Computed values

Compound & Space group & Case & Functional & Remark & Zr-91 spin-dipolar hyperfine constant A_dip (A∥ = A_iso + 2A_dip) [MHz] \\
\hline
monoclinic ZrO₂ & - & Nb_Zr, charge 0, spin 1/2, about C1 symmetry, nucleus: Zr with 7 O at 2.04 to 2.28 Å, 3.32 Å from the atom with the most spin & DD-PBE0 on HSE06 geometries & hardly checked against measurements for such a metal; the isotropic part lacks core polarization & -0.41 \\
HfZrO4 & Pc & Ga on Hf's site next to interstitial H, polar orthorhombic phase, Hf and Zr in alternate (001) planes, charge +1, spin 1/2, about C1 symmetry, nucleus: Zr with 7 O at 2.04 to 2.28 Å, 2.14 Å from the atom with the most spin & r2SCAN on HSE06 geometries & a lower, rearranged state exists; the isotropic part lacks core polarization; in a test radical the isotropic part was over 25% off the all-electron value & -0.36 \\